DFT results

W2S3Se (space group Cm), two-dimensional (2D) nanosheet, number of layers: 2
functional: HSE06@PBE
remark: doubtful
EA: 3.4 eV